Calculated properties

Compound, Space group, Case, Theory, Remark, Result
zircon-type HfO4Si, -, "B-P pair (BSi–PSi), charge -1, spin 1/2, about C1 symmetry, nucleus: O with 1 P at 1.68 Å and 2 Hf at 2.11 to 2.18 Å, 1.68 Å from the atom with the most spin", r2SCAN on HSE06 geometries, this charge is never the stable one, quadrupolar coupling constant χ of oxygen-17 -3.99 MHz; spin density integrated over the atom's Voronoi cell 0.167 electrons
monoclinic ZrO2, P21/c, "Nb on Zr's site next to a vacancy of O, charge -2, spin 1/2, on the O site with 4 Zr at a mean 2.21 Å, about C1 symmetry, nucleus: O with 3 Zr at 2.04 to 2.17 Å, 3.55 Å from the atom with the most spin", PBEsol on HSE06 geometries, "the sign means little, as η is near 1", quadrupolar coupling constant χ of oxygen-17 0.57 MHz
m-HfO2, -, "N-Y pair (NO–YHf), charge -1, spin 1/2, on the O site with 4 Hf at a mean 2.20 Å, about C1 symmetry, nucleus: O with 3 Hf at 2.13 to 2.19 Å and 1 Y at 2.24 Å, 2.73 Å from the atom with the most spin", r2SCAN on HSE06 geometries, this charge is never the stable one, quadrupolar coupling constant χ of oxygen-17 1.46 MHz; spin density integrated over the atom's Voronoi cell 0.023 electrons
HfO4Zr, "Pc, no. 7", "N-N pair (NO–NO), polar orthorhombic phase, Hf and Zr in alternate (001) planes, charge +3, spin 1/2, on the O site with 2 Hf and 1 Zr at a mean 2.11 Å and the O site with 2 Hf and 2 Zr at a mean 2.19 Å, about C1 symmetry, nucleus: O with 1 Hf at 2.01 Å and 2 Zr at 2.05 to 2.13 Å, 2.89 Å from the atom with the most spin", PBEsol on HSE06 geometries, "the sign means little, as η is near 1", quadrupolar coupling constant χ of oxygen-17 0.95 MHz